Relaxed structures from a DFT study of the reaction H2Se(g) → SeH* + H* (dissociative adsorption; SeH goes to the Ge adatom and H to the Ge rest atom) at an adatom and the nearest rest atom (bare Ge and bare Ge) on clean Ge(111)-2×2 with adatoms

They can include metastable forms and reference structures, such as a clean host or a free molecule. Learned potentials proposed many of the starting structures, and made any amorphous part.

A slab (Ge99H14Se), relaxed in r2SCAN+rVV10 with the first 36 atoms held:
114
Lattice="13.8573 0 0 6.9286 12.0007 0 0 0 30" pbc="T T F"
H 0 0 6
H 6.929 0 6
H 3.464 2 6
H 10.393 2 6
H 6.929 4 6
H 13.857 4 6
H 3.464 6 6
H 10.393 6 6
H 6.929 8.001 6
H 13.857 8.001 6
H 10.393 10.001 6
H 17.322 10.001 6
Ge 0 0 7.54
Ge 6.929 0 7.54
Ge 3.464 2 7.54
Ge 10.393 2 7.54
Ge 6.929 4 7.54
Ge 13.857 4 7.54
Ge 3.464 6 7.54
Ge 10.393 6 7.54
Ge 6.929 8.001 7.54
Ge 13.857 8.001 7.54
Ge 10.393 10.001 7.54
Ge 17.322 10.001 7.54
Ge 2.309 0 8.357
Ge 9.238 0 8.357
Ge 5.774 2 8.357
Ge 12.703 2 8.357
Ge 2.309 4 8.357
Ge 9.238 4 8.357
Ge 5.774 6 8.357
Ge 12.703 6 8.357
Ge 9.238 8.001 8.357
Ge 16.167 8.001 8.357
Ge 5.774 10.001 8.357
Ge 12.703 10.001 8.357
Ge 2.302 0.001 10.805
Ge 5.772 1.998 10.757
Ge 12.705 2.004 10.809
Ge 9.237 4.013 10.808
Ge 16.159 3.995 10.81
Ge 5.784 6.003 10.81
Ge 12.7 6.005 10.761
Ge 9.238 8.002 10.808
Ge 16.17 8 10.805
Ge 5.779 10.002 10.761
Ge 12.705 9.996 10.806
Ge 16.166 11.992 10.808
Ge 4.629 0.021 11.584
Ge 8.062 2.003 11.586
Ge 4.631 3.98 11.591
Ge 11.56 4.025 11.606
Ge 14.987 6.001 11.603
Ge 4.635 8.022 11.604
Ge 11.561 7.975 11.609
Ge 8.056 10 11.61
Ge 15.014 9.99 11.644
Ge 18.49 11.98 11.602
Ge 1.151 1.996 11.657
Ge 8.088 6.008 11.665
Ge 4.632 0.028 14.018
Ge 8.012 1.995 14.038
Ge 4.648 3.931 14.046
Ge 14.987 1.993 14.128
Ge 11.583 4.09 14.066
Ge 8.101 6.03 14.14
Ge 14.919 6.013 14.061
Ge 11.575 7.952 14.051
Ge 4.679 8.076 14.063
Ge 8.028 10 14.053
Ge 15.025 9.964 14.109
Ge 18.532 11.928 14.06
Ge 10.403 2 14.482
Ge 17.318 6.008 14.478
Ge 10.389 9.991 14.595
Ge 3.442 1.98 14.944
Ge 6.941 4.02 14.943
Ge 13.86 11.96 14.897
Ge 13.863 3.994 15.001
Ge 10.39 6.018 15.036
Ge 6.945 8.006 15.034
Ge 13.845 8.012 15.023
Ge 17.314 10.002 14.998
Ge 6.944 11.995 15.023
Ge 10.42 2.034 16.884
Ge 17.318 6.053 16.878
Ge 10.398 10.022 16.952
Ge 3.369 1.95 17.445
Ge 13.857 11.891 17.373
Ge 6.954 4.058 17.45
Ge 13.76 4.166 17.51
Ge 10.542 6.11 17.547
Ge 13.738 7.92 17.533
Ge 6.94 8.186 17.544
Ge 17.506 10.006 17.507
Ge 6.903 11.859 17.53
Ge 5.768 1.971 17.872
Ge 9.33 0.109 18.039
Ge 12.626 1.994 18.021
Ge 16.208 4.147 18.045
Ge 16.194 7.94 18.025
Ge 9.369 3.95 18.079
Ge 5.652 6.093 18.069
Ge 9.352 8.205 18.259
Ge 12.491 9.978 18.259
Ge 9.305 11.796 18.264
Ge 12.706 6.024 18.757
Ge 5.785 10.015 18.755
Ge 10.418 2.005 19.499
Ge 17.305 6.033 19.493
Ge 10.372 10.008 19.998
H 5.413 0.191 20.243
H 7.213 1.301 20.459
Se 5.77 1.625 20.461

A slab (Ge99H14Se), relaxed in r2SCAN+rVV10 with the first 36 atoms held:
114
Lattice="13.8573 0 0 6.9286 12.0007 0 0 0 30" pbc="T T F"
H 0 0 6
H 6.929 0 6
H 3.464 2 6
H 10.393 2 6
H 6.929 4 6
H 13.857 4 6
H 3.464 6 6
H 10.393 6 6
H 6.929 8.001 6
H 13.857 8.001 6
H 10.393 10.001 6
H 17.322 10.001 6
Ge 0 0 7.54
Ge 6.929 0 7.54
Ge 3.464 2 7.54
Ge 10.393 2 7.54
Ge 6.929 4 7.54
Ge 13.857 4 7.54
Ge 3.464 6 7.54
Ge 10.393 6 7.54
Ge 6.929 8.001 7.54
Ge 13.857 8.001 7.54
Ge 10.393 10.001 7.54
Ge 17.322 10.001 7.54
Ge 2.309 0 8.357
Ge 9.238 0 8.357
Ge 5.774 2 8.357
Ge 12.703 2 8.357
Ge 2.309 4 8.357
Ge 9.238 4 8.357
Ge 5.774 6 8.357
Ge 12.703 6 8.357
Ge 9.238 8.001 8.357
Ge 16.167 8.001 8.357
Ge 5.774 10.001 8.357
Ge 12.703 10.001 8.357
Ge 2.302 0.006 10.808
Ge 5.772 2.003 10.757
Ge 12.702 1.997 10.807
Ge 9.237 4.009 10.809
Ge 16.161 4.001 10.806
Ge 5.777 6.006 10.806
Ge 12.708 5.999 10.761
Ge 9.241 7.998 10.808
Ge 16.167 8 10.808
Ge 5.772 9.995 10.761
Ge 12.714 9.997 10.81
Ge 16.163 11.99 10.81
Ge 4.633 0.018 11.587
Ge 8.061 1.999 11.59
Ge 15.005 2.003 11.649
Ge 4.632 3.979 11.585
Ge 11.561 4.02 11.604
Ge 14.984 6.001 11.61
Ge 4.632 8.024 11.61
Ge 11.565 7.977 11.605
Ge 8.06 9.999 11.6
Ge 18.488 11.975 11.604
Ge 8.084 6.007 11.652
Ge 15.017 9.992 11.666
Ge 4.65 0.066 14.04
Ge 8.01 2.01 14.045
Ge 4.635 3.974 14.019
Ge 14.979 2.007 14.116
Ge 11.607 4.074 14.062
Ge 8.093 6.03 14.121
Ge 14.957 6.002 14.052
Ge 11.609 7.924 14.065
Ge 4.645 8.047 14.052
Ge 7.991 9.988 14.057
Ge 15.028 9.972 14.142
Ge 18.511 11.909 14.063
Ge 10.405 1.997 14.478
Ge 10.389 9.989 14.476
Ge 17.316 6.007 14.597
Ge 3.435 2.017 14.915
Ge 6.926 4.034 14.93
Ge 13.869 11.981 14.947
Ge 0.006 0.004 14.997
Ge 13.876 4.004 15.025
Ge 10.386 5.997 15.001
Ge 6.917 7.99 15.019
Ge 13.876 7.993 15.038
Ge 17.319 9.98 15.035
Ge 10.42 1.986 16.88
Ge 10.392 9.963 16.877
Ge 3.47 5.992 16.953
Ge 3.368 2.053 17.4
Ge 6.92 4.116 17.423
Ge 13.845 4.142 17.535
Ge 10.583 6.003 17.509
Ge 13.869 7.818 17.55
Ge 6.815 8.091 17.524
Ge 17.473 9.899 17.546
Ge 20.684 11.838 17.504
Ge 13.886 11.947 17.457
Ge 5.758 2.024 17.881
Ge 12.628 2.008 18.02
Ge 9.333 3.897 18.049
Ge 9.268 8.067 18.02
Ge 9.275 11.864 18.038
Ge 9.377 0.057 18.068
Ge 12.581 9.909 18.071
Ge 16.256 4.198 18.263
Ge 5.558 6.045 18.26
Ge 16.283 7.8 18.267
Ge 12.72 5.981 18.758
Ge 5.782 9.977 18.754
Ge 10.428 1.995 19.493
Ge 10.375 9.975 19.49
Ge 3.487 6.015 20.006
H 4.456 3.343 20.231
Se 5.457 2.255 20.471
H 6.532 3.246 20.652

A slab (Ge99H14Se), relaxed in r2SCAN+rVV10 with the first 36 atoms held:
114
Lattice="13.8573 0 0 6.9286 12.0007 0 0 0 30" pbc="T T F"
H 0 0 6
H 6.929 0 6
H 3.464 2 6
H 10.393 2 6
H 6.929 4 6
H 13.857 4 6
H 3.464 6 6
H 10.393 6 6
H 6.929 8.001 6
H 13.857 8.001 6
H 10.393 10.001 6
H 17.322 10.001 6
Ge 0 0 7.54
Ge 6.929 0 7.54
Ge 3.464 2 7.54
Ge 10.393 2 7.54
Ge 6.929 4 7.54
Ge 13.857 4 7.54
Ge 3.464 6 7.54
Ge 10.393 6 7.54
Ge 6.929 8.001 7.54
Ge 13.857 8.001 7.54
Ge 10.393 10.001 7.54
Ge 17.322 10.001 7.54
Ge 2.309 0 8.357
Ge 9.238 0 8.357
Ge 5.774 2 8.357
Ge 12.703 2 8.357
Ge 2.309 4 8.357
Ge 9.238 4 8.357
Ge 5.774 6 8.357
Ge 12.703 6 8.357
Ge 9.238 8.001 8.357
Ge 16.167 8.001 8.357
Ge 5.774 10.001 8.357
Ge 12.703 10.001 8.357
Ge 2.304 0.009 10.807
Ge 5.773 2.001 10.76
Ge 12.712 2.001 10.808
Ge 2.305 3.993 10.808
Ge 9.234 4.009 10.807
Ge 5.783 6 10.808
Ge 12.702 6 10.76
Ge 9.233 7.993 10.808
Ge 16.162 8.008 10.807
Ge 5.774 10.001 10.76
Ge 12.711 10.001 10.807
Ge 16.162 11.994 10.807
Ge 4.629 0.02 11.594
Ge 8.061 2.001 11.594
Ge 4.631 3.98 11.597
Ge 11.559 4.019 11.597
Ge 14.99 5.999 11.596
Ge 4.631 8.019 11.595
Ge 11.559 7.98 11.595
Ge 8.061 10 11.596
Ge 18.489 11.981 11.595
Ge 1.155 2 11.671
Ge 8.084 6 11.671
Ge 15.012 10 11.668
Ge 4.659 0.076 14.044
Ge 7.997 2.003 14.044
Ge 4.661 3.927 14.048
Ge 11.588 4.073 14.049
Ge 14.926 6.001 14.046
Ge 11.59 7.926 14.045
Ge 4.661 8.074 14.045
Ge 7.998 10.002 14.048
Ge 18.52 11.927 14.044
Ge 15.011 2.002 14.148
Ge 8.083 6.002 14.148
Ge 15.012 10.002 14.141
Ge 10.392 1.996 14.477
Ge 3.464 6 14.477
Ge 10.395 9.999 14.474
Ge 0.004 0.007 15.004
Ge 3.457 2.001 15.005
Ge 6.932 4.007 15.005
Ge 13.859 3.995 15.005
Ge 10.386 6 15.005
Ge 6.932 7.995 15.004
Ge 13.861 8.007 14.997
Ge 17.315 10 14.996
Ge 13.859 11.996 14.992
Ge 10.386 2.022 16.868
Ge 17.312 6.017 16.869
Ge 10.383 10.017 16.865
Ge 6.844 0.148 17.488
Ge 3.631 2.008 17.508
Ge 6.839 3.861 17.509
Ge 13.772 4.153 17.51
Ge 10.559 6.013 17.508
Ge 13.769 7.865 17.495
Ge 6.839 8.153 17.507
Ge 17.486 10.01 17.493
Ge 20.693 11.862 17.506
Ge 9.285 0.091 18.017
Ge 12.591 2.006 18.028
Ge 9.286 3.92 18.035
Ge 16.22 4.1 18.028
Ge 5.662 6.006 18.027
Ge 16.211 7.928 18.03
Ge 9.288 8.102 18.025
Ge 12.6 10.007 18.02
Ge 9.284 11.918 18.03
Ge 5.777 1.994 18.757
Ge 12.704 6.013 18.76
Ge 19.621 10.005 18.761
Ge 10.385 1.995 19.459
Ge 17.317 6.013 19.46
Ge 10.398 10.008 19.457
Se 15.131 10.084 20.945
H 14.129 11.154 21.029
H 14.095 9.067 21.161
